Computed values

* rhombohedral AgSn2TeSe3 (space group R-3m), Ar_i^×, cell size N_atoms = 28: r²SCAN+SOC (remark: doubtful: a reported test of magnetic order or of stability may not show what is said of it) density of states within about 0.4 eV of the Fermi energy 0.277 states/eV per atom
* La2Rh4ZnGe3 (space group C222), As substituting for Ge (4-fold site), 1 in 9: HSE06 density of states within about 0.4 eV of the Fermi energy 0.432 states/eV per atom
* orthorhombic Sr2IrAuIn4 (space group Amm2), V_Ir^×, cell size N_atoms = 32: r2SCAN density of states within about 0.4 eV of the Fermi energy 0.438 states/eV per atom
* orthorhombic Ni13Al3 (space group Amm2): PBEsol density of states within about 0.4 eV of the Fermi energy 1.441 states/eV per atom, DOS spin polarization near E_F -12.43 %, maximum local spin moment 0.162 μ_B
* orthorhombic Ta3Nb2C5 (space group Immm): HISS density of states within about 0.4 eV of the Fermi energy 0.272 states/eV per atom
* tetragonal Pd5Se8 (space group I-4m2), Pd_Se^× (3-fold site), cell size N_atoms = 26: r2SCAN density of states within about 0.4 eV of the Fermi energy 0.434 states/eV per atom
* monoclinic Mg6RhPt (space group C2/m), V_Rh^×, cell size N_atoms = 32: PBEsol density of states within about 0.4 eV of the Fermi energy 0.374 states/eV per atom
* tetragonal Mg4Sc5Au (space group P4/mmm): HSE03 density of states within about 0.4 eV of the Fermi energy 0.750 states/eV per atom
* tetragonal Y8Sn5Bi (space group I-4), Bi_Y^× (site 1 of 2), cell size N_atoms = 28: r²SCAN+SOC density of states within about 0.4 eV of the Fermi energy 0.451 states/eV per atom
* tetragonal V5RuGa2 (space group P-4m2): r²SCAN+D3(BJ)-ATM density of states within about 0.4 eV of the Fermi energy 0.951 states/eV per atom
* W3B2 (space group P4/mbm), neutral W vacancy (4-fold site), 30-atom cell: HSE06 density of states within about 0.4 eV of the Fermi energy 0.322 states/eV per atom
* Co2NiAl3 (space group P3m1), neutral Ni vacancy, 54-atom cell: r2SCAN density of states within about 0.4 eV of the Fermi energy 0.558 states/eV per atom, DOS spin polarization near E_F -41.14 %